B migration (outward) at ZrSi<sub>2</sub>(021) (Si termination), axes c < a < b, 1.6 B atoms/nm², from its most stable site 2.58 to 5.16 Å deep to that up to 2.58 Å deep | r²SCAN+rVV10 + harmonic transition-state theory on rescaled rev-vdW-DF2 geometries and vibrations (remark: not checked against measurements; metastable, as a structure with a displaced host atom lies lower; the saddle leads to a state with a displaced host atom) | log10 of the rate constant in s⁻¹ (200 °C) 5.5 | log10 of the rate constant in s⁻¹ (300 °C) 6.8 | log10 of the rate constant in s⁻¹ (400 °C) 7.6
F ingress at the Si-terminated (112) face of MoSi<sub>2</sub> (tetragonal), 4.8 at./nm² of adsorbed F (4 per simulation cell), surface-to-subsurface migration of the weakest-bound atom between its most stable sites, final depth up to 2.15 Å, others as surface spectators | BEEF-vdW + harmonic transition-state theory on rescaled rev-vdW-DF2 geometries and vibrations (remark: not checked against measurements; the highest saddle may be that of a move along the surface; the saddle leads to a state with a displaced host atom) | log10 of the rate constant in s⁻¹ (200 °C) -38.8 | log10 of the rate constant in s⁻¹ (300 °C) -29.8 | log10 of the rate constant in s⁻¹ (400 °C) -23.5
inward diffusion of Cl at the Al-terminated gamma-TiAl(110) surface, indices of the four-atom cell, 1.5 Cl atoms/nm², from its most stable site on the surface to that up to 2.15 Å deep | r²SCAN+rVV10 + harmonic transition-state theory on rescaled rev-vdW-DF2 geometries and vibrations (remark: not checked against measurements; the slab may have a lower magnetic state; the saddle leads to a state with a displaced host atom) | log10 of the rate constant in s⁻¹ (200 °C) -34.3 | log10 of the rate constant in s⁻¹ (300 °C) -26.3 | log10 of the rate constant in s⁻¹ (400 °C) -20.6
H diffusion from a deeper to a shallower site at Si/Ti-terminated TiSi(210), axes b < c < a, 1.0 H atoms/nm², from its most stable site 2.15 to 4.3 Å deep to that up to 2.15 Å deep, no tunneling | BEEF-vdW + harmonic transition-state theory on rescaled rev-vdW-DF2 geometries and vibrations (remark: not checked against measurements) | log10 of the rate constant in s⁻¹ (200 °C) 5.8 | log10 of the rate constant in s⁻¹ (300 °C) 7.1 | log10 of the rate constant in s⁻¹ (400 °C) 8.0
subsurface O migration toward the (111) surface of Rh, 14.2 at./nm² of adsorbed O (8 per simulation cell), weakest-bound atom migrating from the deeper (2.15–4.3 Å) to the shallower (≤ 2.15 Å) subsurface region, most stable site in each, others as surface spectators | rev-vdW-DF2 + harmonic transition-state theory (remark: not checked against measurements) | log10 of the rate constant in s⁻¹ (200 °C) -0.6 | log10 of the rate constant in s⁻¹ (300 °C) 1.8 | log10 of the rate constant in s⁻¹ (400 °C) 3.5
amorphous Hf2Si2O5N2, reaction Hf-O + HCl → Hf-Cl + H-O of one molecule with one Hf-O bond, at one 2.02 Å bond picked for a low transition state, with the attacked Hf bonded to 3 O and 2 N, and the leaving O to 1 Si and 1 Hf at an angle of 104° to the bond | transition-state theory on r²SCAN+rVV10 (remark: not checked against measurements; a learned potential made the glass; the search is unsure in glasses with a metal; the attacked bond doesn't fully break; no tunnelling or back reaction) | log10 of the rate constant in s⁻¹ (once the molecule is beside the bond, 400 °C) 12.7 | log10 of the rate per bond in s⁻¹ (in equilibrium with the gas at 1 bar, 400 °C) 4.0 | log10 of the rate constant in s⁻¹ (once the molecule is beside the bond, 900 °C) 12.9 | log10 of the rate per bond in s⁻¹ (in equilibrium with the gas at 1 bar, 900 °C) 5.0
borophosphosilicate glass with three B and two P to 14 Si (modelled as Si28B6P4O75), reaction Si-O + H2S → Si-SH + H-O of one molecule with one Si-O bond, at one 1.61 Å bond picked as typical, with the attacked Si bonded to 4 O, and the leaving O to 2 Si at an angle of 150° to the bond | transition-state theory on r²SCAN+rVV10 (remark: not checked against measurements; the glass is a bond-switching model; may be several orders of magnitude too high; no tunnelling or back reaction) | log10 of the rate constant in s⁻¹ (once the molecule is beside the bond, 25 °C) -31.5 | log10 of the rate per bond in s⁻¹ (in equilibrium with the gas at 1 bar, 25 °C) -33.8
amorphous Si<sub>40</sub>O<sub>70</sub> cell representing SiOₓ at x = 1.75, reaction Si-Si + NH3 → Si-NH2 + H-Si of one molecule with one Si-Si bond, attack on Si bonded to 3 O and 1 Si at one representative 2.31 Å bond, displacing Si bonded to 3 O and 1 Si at 104°, 112° and 113° to the breaking bond | transition-state theory on r²SCAN+rVV10 (remark: not checked against measurements; the glass is a bond-switching model; other bonds change too; may be several orders of magnitude too high; includes the molecule's move from another atom, where it may react more easily; no tunnelling or back reaction) | log10 of the rate constant in s⁻¹ (once the molecule is beside the bond, 25 °C) -33.2
B penetration into NiSi(010) (Ni/Si termination), b < a < c, B coverage 1.7 nm⁻², from the lowest-energy adsorption site to the lowest-energy site at depth ≤ 2.15 Å | RPBE + harmonic transition-state theory on rescaled rev-vdW-DF2 geometries and vibrations (remark: not checked against measurements) | log10 of the rate constant in s⁻¹ (200 °C) 0.3 | log10 of the rate constant in s⁻¹ (300 °C) 2.5 | log10 of the rate constant in s⁻¹ (400 °C) 4.1
F out-diffusion at the stepped Mo(321) surface, surface coverage of 10.8 F atoms per nm², 6 per supercell, most weakly adsorbed atom going from its most favorable site no deeper than 2.15 Å to its most favorable surface site, the rest left on the surface | r²SCAN+rVV10 + harmonic transition-state theory on rescaled rev-vdW-DF2 geometries and vibrations (remark: not checked against measurements; a lower route may have been missed) | log10 of the rate constant in s⁻¹ (200 °C) 9.2 | log10 of the rate constant in s⁻¹ (300 °C) 9.8 | log10 of the rate constant in s⁻¹ (400 °C) 10.3
nitrogen in-diffusion at Pt(111), 10.6 at./nm² of adsorbed N (5 per simulation cell), surface-to-subsurface migration of the weakest-bound atom between its most stable sites, final depth up to 2.15 Å, others as surface spectators | r²SCAN+rVV10 + harmonic transition-state theory on rescaled rev-vdW-DF2 geometries and vibrations (remark: not checked against measurements; metastable, as a structure with two adatoms bonded lies lower) | log10 of the rate constant in s⁻¹ (200 °C) -4.5 | log10 of the rate constant in s⁻¹ (300 °C) -1.4 | log10 of the rate constant in s⁻¹ (400 °C) 0.7
inward diffusion of F at the Cu(111) surface, the most weakly bound atom of an adsorbed layer of 5.9 F atoms/nm² (3 per cell), with the others left on the surface, from its most stable site on the surface to that up to 2.15 Å deep | BEEF-vdW + harmonic transition-state theory on rescaled rev-vdW-DF2 geometries and vibrations (remark: not checked against measurements; a lower route may have been missed; rough, as the saddle is mainly a motion of other atoms; the saddle leads to a state with another adatom moved) | log10 of the rate constant in s⁻¹ (200 °C) -9.7 | log10 of the rate constant in s⁻¹ (300 °C) -5.9 | log10 of the rate constant in s⁻¹ (400 °C) -3.2
F penetration into RuAl(110) (Al/Ru termination), 5.3 at./nm² of adsorbed F (4 per simulation cell), surface-to-subsurface migration of the weakest-bound atom between its most stable sites, final depth up to 2.15 Å, others as surface spectators | RPBE + harmonic transition-state theory on rescaled rev-vdW-DF2 geometries and vibrations (remark: not checked against measurements) | log10 of the rate constant in s⁻¹ (200 °C) -32.7 | log10 of the rate constant in s⁻¹ (300 °C) -24.9 | log10 of the rate constant in s⁻¹ (400 °C) -19.4
InGaZnO<sub>4</sub> (amorphous), reaction In-O + H2 → In-H + H-O of one molecule with one In-O bond, at a representative 2.26 Å In–O bond, with the attacked In coordinated by 6 O, and the leaving O by 2 Zn and 2 In at 90°, 99° and 132° to that bond | transition-state theory on r²SCAN+rVV10 (remark: not checked against measurements; a learned potential made the glass; may be several orders of magnitude too high; the search is unsure in glasses with a metal; reducing the cations instead may be far more favourable; no tunnelling or back reaction) | log10 of the rate constant in s⁻¹ (once the molecule is beside the bond, 25 °C) 0.3 | log10 of the rate per bond in s⁻¹ (in equilibrium with the gas at 1 bar, 25 °C) -22.0
silicon-rich hydrogenated amorphous silicon nitride (SiN:H) with 13% H (modelled as Si52N56H16), reaction Si-H + H2 → Si-H + H2 of one molecule with one Si-H bond, at one 1.46 Å bond picked as typical, with the attacked Si bonded to 1 H, 2 N and 1 Si, and the leaving H to 1 Si | transition-state theory on r²SCAN+rVV10 (remark: not checked against measurements; the glass is a bond-switching model; other bonds change too; may be several orders of magnitude too high; no tunnelling or back reaction) | log10 of the rate constant in s⁻¹ (once the molecule is beside the bond, 25 °C) -32.0 | log10 of the rate per bond in s⁻¹ (in equilibrium with the gas at 1 bar, 25 °C) -39.2
amorphous ZrSiO4, reaction Si-O + NH3 → Si-NH2 + H-O of one molecule with one Si-O bond, at one 1.68 Å bond picked for a low product, with the attacked Si bonded to 4 O, and the leaving O to 1 Si and 2 Zr at angles of 101° and 129° to the bond | transition-state theory on r²SCAN+rVV10 (remark: not checked against measurements; a learned potential made the glass; other bonds change too; may be several orders of magnitude too high; the search is unsure in glasses with a metal; includes the molecule's move from another atom, where it may react more easily; no tunnelling or back reaction) | log10 of the rate constant in s⁻¹ (once the molecule is beside the bond, 25 °C) -29.8